Simulation summary

At the DFT (r2SCAN) level, Ni2Pd8Al [C2/m, no. 12] shows a magnetisation of 0.25 T and a spin polarisation at Fermi level of -63 %.

At the DFT (r2SCAN) level, MgRhAu [Cm, no. 8] shows an elastic constant (C44) of 75.6 GPa, an elastic constant (C55) of 40.5 GPa, an elastic constant (C66) of 74.9 GPa, an elastic constant (C15) of 28.5 GPa, an elastic constant (C25) of -0.2 GPa and an elastic constant (C35) of -21.0 GPa.

At the r2SCAN+rVV10 level, C8H8Cl2O4S [P-1, no. 2] shows a hole mass (at 2° from c) of 12 m_e.

According to r2SCAN+rVV10, Ge2TeI2 [R-3m, no. 166] has an electron mass (in the ab plane) of 0.43 m_e and an electron mass (along c) of 3.1 m_e.

At the r2SCAN shifted to the HSE06 gap level, Ag2MnSnS4 [I-4, no. 82] shows a refractive index at 589 nm (across c) of 2.84 and a refractive index at 589 nm (along c) of 2.79.

At the DFT (r2SCAN) level, Fe3AuO [Cmcm, no. 63] shows a site moments (Au) of 0.07 μB and a site moments (O) of 0.23 μB.

At the DFT (r2SCAN) level, CaBi2F8 [I4/mmm, no. 139] shows a hole mass (in the ab plane) of 3.4 m_e and a hole mass (along c) of 3.2 m_e.

According to DFT (r2SCAN), Ti4TaRh5 [P4/mmm, no. 123] has a volume of 14.9 Å³/atom.

At the r2SCAN shifted to the HSE06 gap level, BaLa2CuO5 [I4/mcm] shows a refractive index at 589 nm (across c) of 2.10 and a refractive index at 589 nm (along c) of 2.15.

At the DFT (r2SCAN) level, CaZn2In [Pmma, no. 51] shows an electrons per atom (filled shells, Zn 3d) of 10, a band centre from the Fermi level (filled shells, Zn 3d) of -7.84 eV, an electrons per atom (filled shells, In 5s) of 1.5, a band centre from the Fermi level (filled shells, In 5s) of -5.63 eV, an electrons per atom (filled shells, In 5p) of 3.0 and a band centre from the Fermi level (filled shells, In 5p) of -2.49 eV.

At the DFT (r2SCAN) level, Co2Zn2Ge [P-3m1, no. 164] shows a net moment of 0.00 μB/atom.

According to DFT (r2SCAN), Sc2MgPt4Zn [R-3m, no. 166] has a nearest neighbours (Sc–Pt) of 2.73 Å, a nearest neighbours (Pt–Zn) of 2.75 Å and a nearest neighbours (Mg–Pt) of 2.77 Å.